Q: What does DFT-r2SCAN give for KCu6Se5 in P-4m2?
A: The r2SCAN resistivity of a square wire of width 8 nm at 300 K is 61.7 μΩ·cm.